DFT results

| compound | space group | theory | result |
|---|---|---|---|
| CuSnP | P$\bar{3}$m1 | r2SCAN+rVV10 | ΔE vs. competing phases 54 meV per atom; crystal binding energy relative to isolated atoms 3.76 eV per atom; density of states at the Fermi level 0.35 per eV per atom |
| CuOsO$_3$ | I4$_1$22 | r2SCAN+U | energy gain of the lowest magnetic state found (collinear or noncollinear) over the trial's own order 0.0 meV per magnetic atom; non-collinear energy gain ΔE at fixed cell and atomic positions 0.0 meV per magnetic atom; stabilisation energy of non-collinear magnetic order with respect to the lowest-energy collinear order 0.0 meV per magnetic atom; energy gain of noncoplanar order over the lowest coplanar or collinear state 0.0 meV per magnetic atom; stabilization energy of the lowest collinear or noncollinear state relative to the ferromagnet 267 meV per magnetic atom; net magnetization after relaxing the spin orientations 0.00 T |